Q: What does r²SCAN give for LaVO2(IO3)4·H2O (P21)?
A: The shortest H–O distance is 0.98 angstrom, the shortest V–O distance is 1.63 angstrom, the shortest I–O distance is 1.79 angstrom and the shortest La–O distance is 2.43 angstrom.

Task: estimate the r²SCAN result for TiVS₂ (Pmma).
Answer: shortest V–S distance 2.50 angstrom and shortest Ti–S distance 2.52 angstrom

Q: What does r²SCAN give for ScIrPdIn (F4̄3m)?
A: The shortest Ir–In distance is 2.81 angstrom, the shortest Sc–Ir distance is 2.81 angstrom and the shortest Sc–Pd distance is 2.81 angstrom.

Task: estimate the r²SCAN result for Ba₂Pd₄Ga₃Sn (P4̄m2).
Answer: shortest Pd–Ga distance 2.57 angstrom, shortest Pd–Sn distance 2.70 angstrom and shortest Ba–Pd distance 3.41 angstrom